When the Si$_\text{As}$ defect in KCsAs$_2$F$_{12}$ in P$\bar{1}$ (25% Si substitution) is calculated with PBEsol, the total magnetic moment per cell is 1 μ_B and the maximum local spin moment is 0.159 μ_B.

We ran PBEsol on the H$_\text{i}^{0}$ defect in Hf$_3$Ge$_3$N$_8$ in R3 (28-atom supercell, referenced to the pure elements) and found that its E$_{form}$ is 0.5 eV.

When alpha-BiLi is calculated with PET-MAD-S 1.6 (machine-learned potential), the average volume per atom is 24 Å^3/atom.

When Cl substituting for S (site 1 of 4) in InGa3S4 in P3m1 (1 in 16) is calculated with PBEsol+D3 (remark: doubtful: the moment doesn't fit the electron count, so bands are partly filled on this k-mesh), the computed largest energy gap near the Fermi level is 0.595 eV and the computed highest occupied to lowest unoccupied eigenvalue gap is 0.000 eV.

We ran PBE on the (010) facet of NbTiSiGe in Cm (5.4 Å thick layer) and found that its DOS within ~0.2 eV of E$_F$ is 0.582 states/eV per atom.

We ran PBEsol on the (001) facet of Ga-I (13.4 Å thick layer) and found that its work function φ is 4.1 eV. As measured, Ga (Cmce) has a work function of 4.32 eV (polycrystal, photoelectric effect).

When the (010) facet of FeB-type NiY in Pnma (6.1 Å thick layer) is calculated with PBEsol, the nearest-neighbor distance averaged over all atoms is 2.576 Å, the slab thickness d between the centres of the outermost atoms is 3.944 Å and the minimum distance between any two atoms is 2.392 Å.

We ran LAK on a neutral Zr vacancy in C15 ZrV2 in Fd-3m (24-atom cell, Zr-rich) (remark: doubtful: it includes the strain energy of another functional's geometry) and found that its E$_{form}$ is 3.0 eV.

We ran optB88-vdW on the (100) facet of CuSe$_2$ in Pnnm (12.4 Å thick layer) and found that its work function φ is 5.2 eV.

We ran PBEsol on Zn$_4$Hg$_2$Cd$_2$P$_4$BrCl$_3$ in Fmm2 and found that its average volume per atom is 25 Å^3/atom.

When the (010) facet of GaAlPAs in Pmc2$_1$ (6.8 Å thick layer) is calculated with PBEsol+D3 (remark: doubtful: it includes the strain energy of another functional's geometry), the surface formation energy is 0.8 J m-2.

When ordered Sn$_{0.5}$Si$_{0.5}$O$_2$ in Pnc2 is calculated with r2SCAN, the ΔH$_f$ is -2.2 eV atom⁻¹.

When a sheet of Hf2Zr2S4TeSe3 is calculated with PBE, the electron affinity is 5.2 eV.

When an atomically thin sheet of 3R-MoSSe in R3m (layer number N = 1) is calculated with LDA (remark: doubtful), the valence band maximum below the vacuum level is 6.2 eV.

When the Sn$_\text{Ga}$ defect (site 3 of 3) in ordered Ga$_{0.5}$Al$_{0.5}$As in P3m1 (1 in every 9 substituted) is calculated with PBE (remark: doubtful: it includes the strain energy of another functional's geometry), the substitutional energy is 1.2 eV.

When a vanadium-for-rhenium substitution in RuReTi$_2$ in Fm$\bar{3}$m (1 in every 8 substituted) is calculated with PET-OMat-S (machine-learned potential), the substitutional energy is 0.8 eV.

We ran PBE on the (111) facet of L12 Ni$_3$Pt (10.6 Å thick layer) (remark: doubtful) and found that its DOS within ~0.2 eV of E$_F$ is 1.701 states/eV per atom.

When AgTi$_2$ in I4/mmm is calculated with PBEsol, the DOS within ~0.2 eV of E$_F$ is 0.722 states/eV per atom and the ⟨v$_F$⟩ is 3.294 10⁵ m/s.

When the Cu$_\text{Zn}$ defect in H$_4$CdZnO$_4$ in P2/m (1 in every 4 substituted) is calculated with r²SCAN+D3(BJ), the a is 4.531 Å, the b is 3.349 Å, the cell length c is 5.767 Å and the volume change per atom is -0.784 %.

When AlInO3 in R3c is calculated with GW (G0W0@PBE), the computed bandgap energy is 4.1 eV.

When the (100) facet of Ni$_3$Sb in Pmmn (4.2 Å thick layer) is calculated with PBEsol, the nearest-neighbor distance averaged over all atoms is 2.495 Å, the slab thickness d between the centres of the outermost atoms is 2.487 Å and the minimum distance between any two atoms is 2.457 Å.

We ran CHGNet 0.3.0 (machine-learned potential) on FeBiLaScO$_6$ in R3 (remark: not the ground state) and found that its θ$_D$ from the mean sound velocity is 361.6 K.

We ran PBEsol on Ca3NiTiO6 in R-3c and found that its ΔH$_f$ is -2.7 eV atom⁻¹.

When the (100) facet of MnP-type PtSi (11.3 Å thick layer) is calculated with PBE, the surface formation energy is 1.4 J m-2.

We ran r2SCAN on the V$_\text{As}^{0}$ defect in Mg$_2$CaAs$_2$ in P$\bar{3}$m1 (30-atom supercell, referenced to the pure elements) and found that its E$_{form}$ is 4.4 eV.

We ran EAM (force field) on the (010) facet of CoFe$_2$ in Fmmm (4.0 Å thick layer) and found that its surface formation energy is 1.7 J m-2.

We ran PBE on the (010) facet of NiPtGe$_2$ in P2$_1$/m (7.2 Å thick layer) and found that its DOS within ~0.2 eV of E$_F$ is 0.516 states/eV per atom.

We ran MACE-MPA-0 (machine-learned potential) on the (010) surface of brookite TiO2 in Pbca (4.6 Å film) and found that its surface formation energy is 0.6 J m-2. In experiments on TiO2 (brookite, Pbca), the mean surface energy is 1 J/m² (calorimetry).

We ran LDA on a neutral N interstitial in Sc3InN4 in I4/mmm (32-atom cell, from the pure elements) (remark: doubtful: it includes the strain energy of another functional's geometry) and found that its E$_{form}$ is 2.3 eV.

We ran optB86b-vdW on Ge substituting for Al in WOs2Al in Fm-3m (1 in 8) (remark: doubtful: it includes the strain energy of another functional's geometry) and found that its substitutional energy is 1.7 eV.

We ran revPBE on La2HfZrO7 in Imma (remark: doubtful: it includes the strain energy of another functional's geometry) and found that its ΔH$_f$ is -3.5 eV atom⁻¹.

We ran PBEsol on the (11-20) surface of WC-type NbN in P-6m2 (4.4 Å film) and found that its DOS within ~0.2 eV of E$_F$ is 0.895 states/eV per atom.